* monoclinic AuLiTe4 (No. 13), (010)-oriented surface, 13.1 Å thin film: PBE+D3(BJ) (remark: doubtful: it includes the strain energy of another functional's geometry) E_surf 0.55 J/m^2
* La3PTe2 (I4/mmm), (110) surface, 12.7 Å film: r²SCAN (remark: doubtful: it includes the strain energy of another functional's geometry) E_surf 0.45 J/m^2
* Sb2STe2 (C2/m), (010) surface, 6.2 Å film: PET-OMat-S (machine-learned potential) (remark: doubtful: the cells may differ in a second way, such as a distortion that only some of them made, so their differences needn't come from the stated change) E_surf 0.29 J/m^2
* monoclinic HfO4Zr (No. 11), (010)-oriented surface, 7.1 Å thin film: PBE (remark: doubtful: it includes the strain energy of another functional's geometry) E_surf 1.05 J/m^2
* CsCl-type MgRh (No. 221), (110)-oriented surface, 6.6 Å thin film: rVV10 (remark: doubtful: it includes the strain energy of another functional's geometry) E_surf 1.72 J/m^2
* rutile O2Ti (No. 136), (110)-oriented surface, 9.7 Å thin film: rVV10 (remark: doubtful: it includes the strain energy of another functional's geometry) E_surf 1.09 J/m^2 [observed: O2Ti (rutile, P42/mnm): mean surface energy = 2.2 J/m² (calorimetry)]
* trigonal Ga2NP (No. 156), (11-20)-oriented surface, 3.5 Å thin film: PBE (remark: doubtful: it includes the strain energy of another functional's geometry) E_surf 0.40 J/m^2
* trigonal BiInNSc (No. 156), (11-20)-oriented surface, 5.3 Å thin film: PBE (remark: doubtful: the cells may differ in a second way, such as a distortion that only some of them made, so their differences needn't come from the stated change) E_surf -0.14 J/m^2